Task: estimate the DFT (PBEsol) result for S-site N (site 1 of 6) in Hg2Zn5S6Se in Cm, monoclinic (16.7% N doping).
Answer: computed max. energy gap near EF 0.706 eV and computed gap between the highest occupied and lowest unoccupied levels 0.000 eV

Task: estimate the DFT (PBEsol) result for the (110) face of Ta3VW4 in P4/mmm, tetragonal (11.2 Å thick film).
Answer: E_surf 3.12 J m⁻²